Computed values

Q: What does DFT (PBEsol) give for monoclinic Ga4PNAs2 [Pm, no. 6]?
A: The cell volume per atom is 18.8 Å^3/atom.

Task: estimate the hybrid DFT (HSE06) result for cubic PtPd6Au [Fm-3m, no. 225].
Answer: cell volume per atom 15.2 Å^3/atom

Q: What does DFT (PBEsol) give for orthorhombic AgInSb2 [Pmm2, no. 25]?
A: The cell volume per atom is 23.5 Å^3/atom.

Task: estimate the PET-OMat-S (machine-learned potential) result for hexagonal Zr4InGeN2 [P-6m2, no. 187].
Answer: cell volume per atom 16.8 Å^3/atom

Task: estimate the AM05 result for Al3B3As4Sb2 [P3m1] (+1.5% biaxial strain in the (0001) plane) (remark: doubtful: the k-mesh, or the interpolation on it, may be too coarse).
Answer: cell volume per atom 20.2 Å^3/atom

Task: estimate the r²SCAN+rVV10 result for monoclinic TaPd5 [C2/m, no. 12].
Answer: cell volume per atom 14.9 Å^3/atom

Task: estimate the DFT (PBEsol) result for monoclinic BaPbHfZrO6 [Cm, no. 8].
Answer: cell volume per atom 14.4 Å^3/atom

Q: What does rVV10 give for trigonal Sn3Se4Te2 [P-3m1, no. 164] (uniaxial strain ε = +0.8% along [11-20]) (remark: doubtful: it relaxed to a cell whose proportions differ from the given one's by over 8%)?
A: The cell volume per atom is 28.7 Å^3/atom.

Q: What does DFT (r2SCAN) give for tetragonal AgCr2BiF8 [I422, no. 97]?
A: The cell volume per atom is 14.0 Å^3/atom.

Task: estimate the HISS result for Ag2ZnSnS4 [I-4].
Answer: cell volume per atom 23.0 Å^3/atom

Task: estimate the DFT (LDA) result for triclinic CuAg3Si2Se6 [P1, no. 1].
Answer: cell volume per atom 22.5 Å^3/atom

Q: What does hybrid DFT (HSE06) give for orthorhombic NbTi3C2Si2 [Pmm2, no. 25]?
A: The cell volume per atom is 13.7 Å^3/atom.